Computed values

rev-vdW-DF2//r²SCAN+rVV10 predicts that clean Si₀.₅Ge₀.₅(100)-p(2×2) with asymmetric dimers after uptake of 4.9 H/nm² (1.23 nm² supercell) (remark: one random arrangement of the alloy; r2SCAN+rVV10 missed its lab check on level shifts) has a change in the vacuum level from the unmodified surface, with potentials aligned deep in the slab of -0.13 eV. r²SCAN+rVV10 predicts that the band of the O-H stretch of weakly hydrogen-bonded OH bonded to Si (mixed with the O-H stretch of OH bonded to Si; one mode per cell) at the reacting site after the step O-H* + SiMe3(NMe2) → O-SiMe3* + HNMe2 on OH-terminated Si(111) (one OH per surface Si atom) (1.2 nm² surface cell) (remark: an idealized termination; the product may have lower forms) has an ω_harm of 3762 cm⁻¹ and a vibrational wavenumber in the harmonic approximation with hydrogen exchanged for deuterium of 2739 cm⁻¹. DD-PBE0 on HSE06 geometries gives La at the Zr position neighboring a vacancy on the O sublattice in baddeleyite (ZrO₂) (charge 0, spin 1/2, on the O site with 3 Zr at a mean 2.09 Å, about C1 symmetry, nucleus: Zr with 7 O at 2.04 to 2.29 Å, 3.46 Å from the atom with the most spin) (remark: not checked against measurements) a CQ(⁹¹Zr) of -22.3 MHz. ωB97M-V//ωB97X-D3(BJ) gives an intermediate of the gas-phase silylation Ir(hfac)(CO)2 + SiH4 → Ir(SiH3)(CO)2 + Hhfac (singlet, whose only reacting bonds are the old Ir-O and the new Ir-Si; Hhfac: hexafluoroacetylacetone (enol), hfac: hexafluoroacetylacetonate) (remark: not checked against measurements) a H(298 K) − ΣH(free reactants, 298 K) of -44.0 kJ mol⁻¹. HSE06 on r²SCAN+rVV10 geometries predicts that polar Pca2₁ Hf₀.₅Zr₀.₅O₂ containing Be on 3.12% of cation sites together with compensating O-site vacancies on 1.56% of O sites (ε = 0% (biaxial), (111) film, Zr₁₆Hf₁₅BeO₆₃ SQS supercell, uniform P reversal along the tetragonal-mediated path) (remark: not checked against measurements; the tetragonal structure is distorted) has a polarisation switching barrier of 43.8 meV per formula unit. r²SCAN+rVV10 gives the etch step (*O)2SiF2 + CH3F(g) → (*O)SiF3 + *OCH3 (CH3F breaking the Si-O back bond; once the site has reacted with 1 HF) on amorphous SiO2 with 4.1 F per nm² (at the Si that starts bonded to F at 1.56, F at 1.57, O at 1.60 and O at 1.60 Å, whose 1.60 Å bond breaks, 1.45 nm² cell) (remark: one patch of a glass that a learned potential made; one site of one small amorphous model; the surface is metastable, as it has a lower form) a change in zero-point energy from the adsorbed reactant to the transition state of -0.06 eV, a vibrational zero-point correction to the saddle-point energy relative to the infinitely separated reactants of -0.01 eV, a ΔZPE_ads (before reaction) of 0.05 eV and a ZPE correction to the reaction energy (separated reactants → product) of 0.06 eV. DD-RSH-CAM gives Ag at the Al position in ordered Ga₀.₁₂₅Al₀.₈₇₅N in No. 8 (ordered alloy, Wyckoff position 2a, coordinated by 4 N at an average distance of 1.90 Å) a nearest-neighbour Ag–N distance, charge state -2 of 2.25 Å and an Ag off-site displacement, q = -2 of 0.11 Å. rev-vdW-DF2 predicts that the reaction Ir(C2H4)2(Cp)* → Ir(C2H4)(Cp)* + C2H4* on Ir(211) precovered with 4.4 CO per nm² (supercell area of 1.82 nm²) (remark: this method missed its lab check on clean surfaces' barriers; an adsorbate's ring lies on the surface, and has nearly left its metal; the barrier may be far too high, as the path may not begin at the reactant's lowest pose) has a barrier height from the adsorbed reactant to the transition state of 0.84 eV and an activation barrier for the back reaction starting from separately adsorbed products of 1.95 eV. HSE06 on r²SCAN geometries gives an O atom (neighbours Ga at 1.90 Å (which has 4 O), Zn at 2.00 Å (4 O), Zn at 2.06 Å (3 O), Zn at 2.10 Å (4 O); 3.1 Å from the defect) at an O vacancy holding one H (charge 0; as H on metal; the missing O was bonded to 3 In and 1 Zn; nearest metals Zn at 1.8 Å, In at 1.9 Å, In at 2.3 Å, In at 2.3 Å and Ga at 3.5 Å) in InGaZnO₄ (amorphous) (remark: not checked against measurements; a learned potential made the glass; it may ionize in a larger cell; this form is never the stable one in HSE06) a Fermi contact coupling A_iso of ¹⁷O of -78.1 MHz, a principal ¹⁷O HFCC (smallest in magnitude) of -73.1 MHz, a principal ¹⁷O HFCC (middle in magnitude) of -73.4 MHz and a principal ¹⁷O hyperfine coupling constant of largest magnitude of -87.8 MHz. DD-r²SCAN predicts that Zr on Ga's site next to a vacancy of Ga in beta-Ga2O3 in C2/m (on the Ga site with 4 O neighbours at a mean 1.84 Å and the Ga site with 4 O neighbours at a mean 1.84 Å, net spin 1 μB at charge -1 and 0 μB at charge -2, in a metastable form at charge -1) (remark: it has rearranged away from the named sites; one charge is never the lowest (negative U); the host also self-traps holes; such barriers missed their lab check, and real ones can be far lower) has an activation barrier for capture of a hole at charge -2, Marcus model of 0.14 eV. DFT-HSE06 predicts that Os at the Ti position in rutile (TiO₂) (charge +3, spin 1/2, about D2h symmetry, nucleus: Os with 6 O at 1.84 to 1.88 Å, part of the defect and with the most spin) (remark: transition-metal guests' couplings missed their lab check; much of the isotropic part may be the PAW potential's error; the PAW potential made test molecules' isotropic parts too large; the orbital term is left out, and may be large; the isotropic part lacks core polarization; in a test radical the isotropic part was over 25% off the all-electron value) has a principal ¹⁸⁹Os hyperfine coupling constant (smallest in magnitude) of -237 MHz, a principal ¹⁸⁹Os hyperfine coupling constant (second largest in magnitude) of -244 MHz and a ¹⁸⁹Os A-tensor principal component (largest in magnitude) of -482 MHz. RPBE//rev-vdW-DF2 predicts that the reaction N2O* → NO* + N* on Rh(111) precovered with 1.9 (EtCp) per nm² (1.57 nm² cell) (remark: the reactant is unbound in this method, so this means little) has a barrier height from the adsorbed reactant to the transition state of 0.18 eV. DFT-r2SCAN gives an O atom (bonded to 1 In and 3 Zn at 1.91 to 2.23 Å) in amorphous indium zinc oxide with an atomic In:Zn ratio of 1:5 (defect-free quenched configuration #4) (remark: such values missed their lab check; a learned potential made the glass) a nuclear quadrupole coupling constant C_Q of ¹⁷O of 2.57 MHz and an asymmetry parameter η of the electric field gradient tensor of 0.71. rev-vdW-DF2 predicts that an adatom of Cl on free-standing monolayer SnO (remark: one charge is never the lowest in HSE06 (negative U); such values missed their lab check) has a transition level ε(1+/0) measured from the VBM of 1.20 eV, a transition level ε(1+/0) measured down from the CBM of 1.85 eV, a (+1/0) transition level referenced to vacuum of -4.38 eV, a transition level ε(0/1-) measured from the VBM of 0.82 eV, a transition level ε(0/1-) measured down from the CBM of 2.22 eV and a (0/-1) transition level referenced to vacuum of -4.76 eV. DFT-r2SCAN predicts that C on O's site next to Ga on Hf's site in HfZrO4 in Pc (polar orthorhombic phase, Hf and Zr in alternate (001) planes, charge +3, at a 3-fold site of O, C1 symmetry, local vibrational mode: the 4th highest of 4) (remark: its lab check passed, but had no case like this; the structure may be metastable in r2SCAN; may lie within the host's longitudinal optical band) has a harmonic vibrational wavenumber of 809 cm⁻¹ and a harmonic LVM frequency (defect carbon as ¹³C instead of ¹²C) of 805 cm⁻¹. ωB97X-D3(BJ) predicts that the vapor-phase ligand metathesis of IrCl(CO)₃ with AlI₃ giving IrI(CO)₃ and AlClI₂ has a molar reaction entropy ΔrS at T = 298 K and p = 1 bar of 7.5 J/(mol K) and a change in zero-point energy on reaction of 0.2 kJ mol⁻¹. r²SCAN molecular dynamics predicts that a PKA on the S sublattice of tungsten sulfide (WS₂) (2H, bonded to 3 W, 150 atoms at 0 K, r2SCAN+rVV10 lattice, kick [-0.11 -0.89 1 -0.55], 104° off bond, 1.1 Å impact parameter with the S atom 4.7 Å ahead, one run after a 15.7 eV kick) has a PE at 3.49 fs, referenced to the perfect lattice of 0.66 eV, a PE at 5.87 fs, referenced to the perfect lattice of 1.56 eV, a PE at 8.33 fs, referenced to the perfect lattice of 2.60 eV, a PE at 12.22 fs, referenced to the perfect lattice of 4.23 eV, a PE at 17.84 fs, referenced to the perfect lattice of 6.18 eV and a PE at 27.2 fs, referenced to the perfect lattice of 7.77 eV. rev-vdW-DF2 gives Pt(CH3)2(CO)2 adsorbed on Si-terminated PtSi(011) (axes b < a < c) precovered with 3.8 CH3 per nm² (1.58 nm² cell) a nearest surface Si distance from adsorbate Pt of 2.40 Å, a nearest surface Si distance from adsorbate C of 2.01 Å, a largest Pt-C bond length inside the adsorbate of 2.17 Å and a largest C-O bond length inside the adsorbate of 1.20 Å. HSE06 on r²SCAN geometries predicts that a Zn atom (bonded to 4 O; 3.50 Å from the defect) at an O vacancy holding one H (charge -1; as H on metal; the missing O was bonded to 2 Ga and 2 Zn; nearest metals Ga at 1.6 Å, Ga at 2.1 Å, Zn at 2.4 Å, Zn at 3.3 Å and Zn at 3.4 Å) in amorphous gallium zinc oxide with an atomic Ga:Zn ratio of 2:1 (remark: such values missed their lab check; a learned potential made the glass; metals trap two of the electrons; includes a lasting rearrangement of the glass; the sign means little, as η is near 1) has a ⁶⁷Zn quadrupole coupling C_Q (eQV_zz/h) of -14.5 MHz. rev-vdW-DF2 gives CH₃OH* dissociation into CH₃* and OH* on Mo(110) with 1.7 preadsorbed C₆H₆ per nm² (supercell area of 1.75 nm²) (remark: not checked against measurements) a reaction energy at infinite separation of the adsorbed species of -1.87 eV. DFT-r2SCAN predicts that an O atom (bonded to 2 Ga and 1 Zn; 2.49 Å from the defect) at an O vacancy with one H 3.1 Å away (charge -1; as H on metal; the missing O was bonded to 2 Ga and 1 Zn; the metals nearest to the vacant site are In at 1.8 Å, Zn at 2.1 Å, Ga at 2.7 Å, In at 3.0 Å and Ga at 3.1 Å) in In-Ga-Zn oxide (amorphous, 1:1:2 metal atomic ratio) (remark: not checked against measurements; a learned potential made the glass; it may ionize in a larger cell; metals trap two of the electrons, and in HSE06 such forms are almost never as stable as charge +1; without the cell's charged background, about 0.2 eV higher per unit of positive charge; with the core hole its sign may differ) has a ΔEB(O 1s, initial state) with respect to the pristine-film O average of 0.20 eV and a defect-induced initial-state shift in the O 1s binding energy of the same atom of -0.11 eV. rev-vdW-DF2 predicts that the reaction Ru(cymene)(chd)* + O* → Ru(chd)* + cyclo[C(CH(CH3)2)CHCHC(CH3)(O)CHCH]* on Ru(10-11) (chd: 1,3-cyclohexadiene, cymene: p-cymene) (remark: this method missed its lab check; the path may rise further; only an estimate, as no saddle converged) has a ΔE‡ from the separately adsorbed reactants of 1.68 eV. rev-vdW-DF2 gives an ordered monolayer of the phosphonic acid C11H25O4P (R-PO(OH)2 → RPO3H* + ½ H2, R = 11-hydroxyundecyl) on bare Ag(111) surface (4.63 × 10¹⁴ molecules/cm², 1 per cell) (remark: this kind of calculation missed its lab check) a d_SAM (top uncoated-surface atom to top adsorbate atom, excl. H) of 14.9 Å. RPBE on rescaled r²SCAN geometries predicts that the Br interstitial in cobalt silicide (CoSi) in No. 198 (in equilibrium with Br₂ at 1 bar, compound phases excluded) (remark: not checked against measurements; the small cell strains the interstitial, raising its energy) has a log10 of the bromine solubility (atoms per host atom) at 100 °C of -143.9, a log10 of the bromine solubility (atoms per host atom) at 400 °C of -81.9 and a log10 of the bromine solubility (atoms per host atom) at 800 °C of -53.1.